DFT results

[RPBE//r2SCAN+rVV10] α-cristobalite SiO2(101) at 4.9 NH2/nm², etch step (*O)SiF3 + HF(g) + H2O(g) → *OH + H2O(g) + SiF4(g) (HF breaking the last Si-O back bond, with H2O as the proton's relay; once the site has reacted with 2 HF), 1.63 nm² cell (remark: not checked against measurements; a better way to the gas may need less; the surface is metastable, as it has a lower form): E(both gaseous products desorbed) − E(both adsorbed) = -0.13 eV
[RPBE//r2SCAN+rVV10] a-Si3N4 surface at coverages of 4.3 nm⁻² for NH2 and 4.3 nm⁻² for NH, etch step (*N)SiF3 + HF(g) + HF(g) → *NH + HF(g) + SiF4(g) (HF breaking the last Si-N back bond, with a second HF as the proton's relay; once the site has reacted with 2 HF), at the Si that starts bonded to F at 1.57, F at 1.58, F at 1.59 and N at 1.68 Å, whose 1.68 Å bond breaks, 1.16 nm² cell (remark: not checked against measurements; a better way to the gas may need less; its edge-sharing tetrahedra may be unusually reactive; one patch of a glass that a learned potential made; one site of one small amorphous model; the by-product is still bonded; the reference surface relaxed to a lower form; the surface is metastable, as it has a lower form): E(both gaseous products desorbed) − E(both adsorbed) = -0.59 eV